compound; symmetry; system; method; result
monoclinic LaGeSe3; P21/c; -; r²SCAN+rVV10; lattice thermal conductivity in its best direction at 300 K by the Boltzmann equation in r2SCAN 1.47 W/(m K)
CdTe; -; -; r²SCAN; lattice thermal conductivity in its best direction at 300 K by the Boltzmann equation in r2SCAN 6.11 W/(m K)
ZnBeSe2; I-42d; -; r²SCAN; lattice thermal conductivity in its best direction at 300 K by the Boltzmann equation in r2SCAN 18.07 W/(m K)
orthorhombic ZnAs; Pbca; -; r²SCAN; lattice thermal conductivity in its best direction at 300 K by the Boltzmann equation in r2SCAN 3.56 W/(m K)
FeSi-type OsSi; P213; -; r²SCAN; lattice thermal conductivity in its best direction at 300 K by the Boltzmann equation in r2SCAN 18.04 W/(m K)
tetragonal CdMgSe2; I-42d; temperature: 300; r²SCAN+rVV10; "lattice thermal conductivity in its best direction at 300 K by the Boltzmann equation in r2SCAN 5.22 W/(m K); mean lattice thermal conductivity with one isotope of each element at 300 K by the Boltzmann equation in r2SCAN 5.31 W/(m K); share of the heat-carrying phonons' scattering that is by four-phonon collisions at 300 K by the Boltzmann equation in r2SCAN 19.4 %; free path beyond which half of the heat is carried at 300 K by the Boltzmann equation in r2SCAN 123.6 nm; lattice thermal conductivity along a at 300 K by the Boltzmann equation in r2SCAN 5.22 W/(m K); lattice thermal conductivity along b at 300 K by the Boltzmann equation in r2SCAN 5.22 W/(m K)"
NaGaSi2O6; C2/c; -; r²SCAN; lattice thermal conductivity in its best direction at 300 K by the Boltzmann equation in r2SCAN 9.30 W/(m K)
Sr5Ge2N6; C2/c; -; r²SCAN; lattice thermal conductivity in its best direction at 300 K by the Boltzmann equation in r2SCAN 1.27 W/(m K)
tetragonal BeZn3O4; I-42m; -; r²SCAN; "lattice thermal conductivity in its best direction at 300 K by the Boltzmann equation in r2SCAN 23.68 W/(m K); rise in the lattice thermal conductivity in r2SCAN at 300 K with one isotope of each element 7.66 %"
rhombohedral Ca2NCl; R-3m; -; r²SCAN; lattice thermal conductivity in its best direction at 300 K by the Boltzmann equation in r2SCAN 9.01 W/(m K)
tetragonal C5N4; I-4; temperature: 300; r²SCAN; "lattice thermal conductivity in its best direction at 300 K by the Boltzmann equation in r2SCAN 467.70 W/(m K); mean lattice thermal conductivity with one isotope of each element at 300 K by the Boltzmann equation in r2SCAN 470.29 W/(m K); share of the heat-carrying phonons' scattering that is by four-phonon collisions at 300 K by the Boltzmann equation in r2SCAN 0.0 %; free path beyond which half of the heat is carried at 300 K by the Boltzmann equation in r2SCAN 425.8 nm; lattice thermal conductivity along a at 300 K by the Boltzmann equation in r2SCAN 460.31 W/(m K); lattice thermal conductivity along b at 300 K by the Boltzmann equation in r2SCAN 460.31 W/(m K)"
tetragonal ZrOS; P4/nmm; -; r²SCAN; lattice thermal conductivity in its best direction at 300 K by the Boltzmann equation in r2SCAN 19.01 W/(m K)